Computed values

Ag1 Ca1 Pt1 [Imma, #74] by r²SCAN -> wavelength (dip in reflectance) 530 nm, reflectance (dip in reflectance) 47 %
Ca5 Cu1 Ga4 [P4/mmm, #123] by r²SCAN -> wavelength (dip in reflectance) 460 nm, reflectance (dip in reflectance) 48 %
Ru1 Sc1 Si1 [P-62m, #189] by r²SCAN -> wavelength (dip in reflectance) 520 nm, reflectance (dip in reflectance) 47 %
La4 Pt3 [R-3c, #167] by r²SCAN -> wavelength (dip in reflectance) 460 nm, reflectance (dip in reflectance) 21 %
Al1 Ba2 Ga3 Zn4 [P-4m2, #115] by r²SCAN -> wavelength (dip in reflectance) 670 nm, reflectance (dip in reflectance) 49 %
Ge1 Y2 Zn3 [Pmm2, #25] by r²SCAN -> wavelength (dip in reflectance) 430 nm, reflectance (dip in reflectance) 32 %
Au1 Co8 [I4/mmm, #139] by r²SCAN -> wavelength (dip in reflectance) 400 nm, reflectance (dip in reflectance) 57 %
Ag5 Au1 Se4 [C2/m, #12] by r²SCAN -> wavelength (dip in reflectance) 520 nm, reflectance (dip in reflectance) 28 %
Mg4 Ni1 Pt2 [R-3m, #166] by r²SCAN -> wavelength (dip in reflectance) 550 nm, reflectance (dip in reflectance) 55 %
Co2 Fe1 Ni1 [Cmme, #67] by r²SCAN -> wavelength (dip in reflectance) 450 nm, reflectance (dip in reflectance) 57 %
Ag2 La1 Mg9 [I41/amd, #141] by r²SCAN -> wavelength (dip in reflectance) 460 nm, reflectance (dip in reflectance) 63 %
Fe4 Mn1 Ti3 [P4/mmm, #123] by r²SCAN -> wavelength (dip in reflectance) 520 nm, reflectance (dip in reflectance) 47 %
PdInSn [F-43m] by r²SCAN -> wavelength (dip in reflectance) 680 nm, reflectance (dip in reflectance) 51 %
Ir1 La1 Sn1 [P-62m, #189] by r²SCAN -> wavelength (dip in reflectance) 520 nm, reflectance (dip in reflectance) 46 %
BaNi2Rh [Pmmn] by r²SCAN -> wavelength (dip in reflectance) 440 nm, reflectance (dip in reflectance) 51 %
Pt1 Rh1 Ru1 Zr1 [Pmmm, #47] by r²SCAN -> wavelength (dip in reflectance) 560 nm, reflectance (dip in reflectance) 49 %
Al1 Ga2 Y2 [P4/mbm, #127] by r²SCAN -> wavelength (dip in reflectance) 570 nm, reflectance (dip in reflectance) 47 %
Au1 Hf1 Pd6 [P4/mmm, #123] by r²SCAN -> wavelength (dip in reflectance) 720 nm, reflectance (dip in reflectance) 48 %
Y2As [Pnma] by r²SCAN+rVV10 -> wavelength (dip in reflectance) 530 nm, reflectance (dip in reflectance) 33 %
Al2 Ga2 Y1 [I4/mmm, #139] by r²SCAN -> wavelength (dip in reflectance) 410 nm, reflectance (dip in reflectance) 54 %
Cu2 Ge2 La1 Sc1 [P-3m1, #164] by r²SCAN -> wavelength (dip in reflectance) 390 nm, reflectance (dip in reflectance) 39 %
Er4 Ga12 Pd1 [Im-3m, #229] by r²SCAN -> wavelength (dip in reflectance) 550 nm, reflectance (dip in reflectance) 61 %
Au1 In1 Sr1 [Pnma, #62] by r²SCAN -> wavelength (dip in reflectance) 650 nm, reflectance (dip in reflectance) 52 %
Cu1 Ti1 Zn2 [F-43m, #216] by r²SCAN -> wavelength (dip in reflectance) 420 nm, reflectance (dip in reflectance) 35 %